compound; symmetry; system; method; calculated min. direct gap [eV]
trigonal In3AlGa2P6; P31m; -; HSE06@PBE; 1.554
monoclinic Mg2Hg3STe4; Cm; on the lattice of Mg2Cd3STe4; HSE06@PBE; 0.933
Ta3SbO10; P4mm; at 3 GPa; PBE; 1.350
orthorhombic TaNbO5; Pmc21; -2.25% biaxial strain in the (001) plane; PBE0@PBE; 5.416